Relaxed structures from a DFT study of Au on Ge's site in Ge (Fd-3m)

They can include metastable forms and reference structures, such as a clean host or a free molecule. Learned potentials proposed many of the starting structures, and made any amorphous part.

A periodic cell (AuGe255, charge -1), relaxed in r2SCAN:
256
Lattice="-11.352 11.352 11.352 11.352 -11.352 11.352 11.352 11.352 -11.352" pbc="T T T"
Ge 11.316 11.37 -8.585
Ge 9.936 9.936 -7.122
Ge 14.186 5.674 -5.675
Ge 5.673 8.511 -5.675
Ge 11.347 8.516 -5.69
Ge 8.515 11.353 -5.7
Ge 7.1 4.257 -4.256
Ge 12.769 4.256 -4.255
Ge 9.935 7.098 -4.263
Ge 15.6 7.1 -4.26
Ge 7.099 9.937 -4.268
Ge 4.261 18.439 -4.26
Ge 4.257 7.095 -4.248
Ge 2.819 2.802 -2.767
Ge 8.516 2.837 -2.834
Ge 14.187 2.839 -2.834
Ge 5.687 5.678 -2.837
Ge 11.351 5.68 -2.839
Ge 2.839 8.525 -2.837
Ge 8.519 8.521 -2.845
Ge 5.682 11.358 -2.845
Ge 2.841 14.19 -2.839
Ge 7.098 1.416 -1.416
Ge 12.77 1.415 -1.417
Ge 4.266 4.268 -1.418
Ge 9.933 4.261 -1.417
Ge 15.605 4.26 -1.416
Ge 1.43 7.105 -1.418
Ge 7.104 7.105 -1.421
Ge 12.767 7.105 -1.424
Ge 4.267 9.943 -1.421
Ge 9.938 9.943 -1.426
Ge 1.422 12.772 -1.417
Ge 7.104 12.776 -1.426
Ge 4.267 15.606 -1.424
Ge 1.422 18.443 -1.416
Ge 1.48 1.358 -1.271
Au -0.001 2.838 0
Ge 5.679 2.838 0
Ge 11.351 2.838 0
Ge 17.024 2.838 0
Ge 8.518 5.684 0.003
Ge 14.185 5.684 -0.002
Ge 2.926 5.764 0
Ge -0.001 8.517 0
Ge 11.351 8.523 0
Ge 5.719 8.558 -0.001
Ge 2.846 11.357 0.003
Ge 8.534 11.372 -0.001
Ge -0.001 14.19 0
Ge 5.685 14.19 0
Ge 2.846 17.023 -0.002
Ge -0.001 19.863 0
Ge 21.223 1.358 1.272
Ge 1.48 4.318 1.272
Ge 4.266 1.408 1.418
Ge 9.933 1.415 1.418
Ge 15.605 1.416 1.416
Ge 7.098 4.26 1.416
Ge 12.77 4.261 1.418
Ge 9.935 7.105 1.424
Ge 4.319 7.158 1.423
Ge 1.422 9.937 1.416
Ge 7.125 9.964 1.424
Ge 4.267 12.774 1.424
Ge 1.422 15.608 1.418
Ge 8.519 -2.845 2.845
Ge 5.687 -0.002 2.837
Ge 11.351 -0.004 2.84
Ge 17.017 -0.011 2.837
Ge 8.516 2.839 2.835
Ge 14.187 2.837 2.835
Ge 19.884 2.802 2.767
Ge 2.819 2.874 2.767
Ge 0.035 5.658 2.767
Ge 5.686 5.687 2.837
Ge 11.351 5.68 2.84
Ge 17.016 5.678 2.837
Ge 2.848 8.525 2.837
Ge 0 11.354 2.835
Ge 2.841 14.19 2.84
Ge -0.001 17.026 2.835
Ge 2.839 19.855 2.837
Ge 8.523 8.529 2.85
Ge 5.69 11.361 2.85
Ge 4.257 -1.419 4.248
Ge 1.403 1.435 4.185
Ge 18.45 1.423 4.23
Ge -1.404 4.241 4.185
Ge 4.253 4.253 4.23
Ge 1.415 7.091 4.23
Ge 7.099 -4.261 4.269
Ge 12.767 -4.269 4.282
Ge 9.934 -1.422 4.263
Ge 15.6 -1.424 4.26
Ge 7.1 1.418 4.256
Ge 12.769 1.42 4.255
Ge 9.934 4.256 4.255
Ge 15.603 4.257 4.256
Ge 7.103 7.1 4.26
Ge 12.768 7.098 4.263
Ge -1.42 9.939 4.256
Ge 4.261 9.941 4.26
Ge 9.936 9.945 4.282
Ge -4.261 12.773 4.263
Ge 1.417 12.772 4.255
Ge 7.107 12.775 4.282
Ge -1.418 15.608 4.255
Ge 4.26 15.607 4.263
Ge -4.262 18.439 4.26
Ge 1.419 18.441 4.256
Ge 2.82 0.017 5.632
Ge -0.001 2.838 5.637
Ge -2.821 5.659 5.632
Ge 8.515 -5.677 5.701
Ge 14.172 -5.693 5.72
Ge 5.673 -2.835 5.675
Ge 11.347 -2.84 5.691
Ge 8.516 0.003 5.677
Ge 14.186 0.002 5.675
Ge 5.673 2.842 5.662
Ge 11.351 2.838 5.676
Ge 17.03 2.834 5.662
Ge 2.836 5.675 5.652
Ge 8.516 5.674 5.675
Ge 14.187 5.673 5.677
Ge -5.674 8.511 5.675
Ge 0.003 8.512 5.662
Ge 5.678 8.517 5.677
Ge 11.355 8.516 5.691
Ge -2.836 11.354 5.677
Ge 2.835 11.355 5.675
Ge 8.531 11.369 5.72
Ge -5.679 14.186 5.691
Ge -0.001 14.19 5.676
Ge 5.678 14.194 5.691
Ge -2.836 17.025 5.675
Ge 7.098 -7.099 7.123
Ge 9.936 -4.261 7.123
Ge 1.415 -1.407 7.07
Ge 7.09 -1.411 7.092
Ge 12.771 -1.413 7.096
Ge -1.416 1.422 7.069
Ge 4.244 1.423 7.07
Ge 9.934 1.42 7.097
Ge 15.612 1.421 7.089
Ge -4.245 4.253 7.07
Ge 1.415 4.254 7.069
Ge 7.091 4.255 7.089
Ge 12.769 4.256 7.097
Ge -1.416 7.083 7.07
Ge 4.252 7.091 7.084
Ge 9.932 7.089 7.096
Ge -4.249 9.928 7.092
Ge 1.416 9.93 7.089
Ge 7.094 9.933 7.104
Ge -7.099 12.775 7.123
Ge -1.418 12.772 7.097
Ge 4.251 12.77 7.096
Ge 12.755 -7.111 7.167
Ge 5.665 -5.665 8.515
Ge 2.828 -2.823 8.502
Ge 8.503 -2.827 8.515
Ge -0.002 0.007 8.498
Ge 5.661 0.009 8.502
Ge 11.351 0.002 8.518
Ge -2.832 2.837 8.498
Ge 2.83 2.839 8.498
Ge 8.51 2.838 8.513
Ge -5.662 5.667 8.502
Ge 0.001 5.669 8.498
Ge 5.668 5.67 8.507
Ge 11.352 5.674 8.518
Ge -8.504 8.503 8.515
Ge -2.829 8.499 8.502
Ge 2.831 8.507 8.507
Ge 8.512 8.503 8.515
Ge -5.666 11.341 8.515
Ge -0.001 11.348 8.513
Ge 5.664 11.35 8.515
Ge 8.532 -8.478 8.585
Ge 11.316 -5.694 8.585
Ge 7.032 -4.194 9.93
Ge 4.225 -1.388 9.928
Ge 9.929 -1.415 9.936
Ge 1.409 1.428 9.924
Ge 7.084 1.422 9.928
Ge -1.41 4.248 9.924
Ge 4.247 4.252 9.926
Ge 9.929 4.256 9.935
Ge -4.227 7.064 9.928
Ge 1.413 7.085 9.926
Ge 7.084 7.085 9.931
Ge -7.033 9.87 9.93
Ge -1.417 9.923 9.928
Ge 4.247 9.923 9.931
Ge 9.921 9.923 9.934
Ge 7.085 12.76 9.934
Ge 9.871 -7.034 10.081
Ge 8.505 0.005 11.35
Ge -2.834 11.344 11.35
Ge 8.425 -5.588 11.352
Ge 5.631 -2.794 11.353
Ge 2.817 0.02 11.353
Ge -0.001 2.838 11.352
Ge 5.666 2.838 11.352
Ge -2.818 5.656 11.353
Ge 2.817 5.656 11.351
Ge 8.505 5.671 11.355
Ge -5.633 8.47 11.353
Ge -0.001 8.505 11.352
Ge 5.631 8.47 11.351
Ge -8.426 11.264 11.352
Ge 2.833 11.344 11.355
Ge 8.425 11.264 11.352
Ge 7.085 -7.084 12.77
Ge 4.247 -4.247 12.773
Ge 9.921 -4.247 12.77
Ge 1.413 -1.409 12.778
Ge 7.084 -1.409 12.773
Ge -1.41 1.428 12.78
Ge 4.247 1.424 12.778
Ge 9.929 1.42 12.77
Ge 1.409 4.248 12.78
Ge -4.248 4.252 12.778
Ge 7.084 4.254 12.776
Ge -7.085 7.085 12.773
Ge -1.414 7.085 12.778
Ge 4.225 7.064 12.776
Ge 9.929 7.091 12.768
Ge -9.922 9.923 12.77
Ge -4.248 9.923 12.773
Ge 1.415 9.923 12.776
Ge 7.032 9.87 12.775
Ge 2.831 -2.831 14.197
Ge 8.512 -2.827 14.189
Ge 0.001 0.007 14.207
Ge 5.668 0.006 14.197
Ge -2.832 2.839 14.207
Ge 2.83 2.837 14.207
Ge 8.51 2.838 14.192
Ge -5.67 5.67 14.197
Ge -0.002 5.669 14.207
Ge 5.661 5.667 14.202
Ge 2.828 8.499 14.202
Ge 8.503 8.503 14.189
Ge 7.094 -4.257 15.6
Ge 4.252 -1.415 15.621
Ge 1.415 1.422 15.635
Ge -1.416 4.254 15.635
Ge 4.244 4.253 15.634
Ge 2.836 0.001 17.053
Ge -0.001 2.838 17.068
Ge 1.415 -1.415 18.475
Ge -1.404 1.435 18.519
Ge 0.035 0.018 19.937
